Simulation summary

[r2SCAN] tetragonal Ba₂TaO₄ in I4/mmm, #139, -0.8% uniaxial strain along [001]: a-axis lattice constant = 4.104 Å, c-axis length = 13.27 Å, crystal density = 7.722 g/cc, mean NN distance = 2.208 Å, shortest Ta–neighbor distance in the first coordination shell = 2.014 Å, d_max from Ta to its first coordination shell = 2.052 Å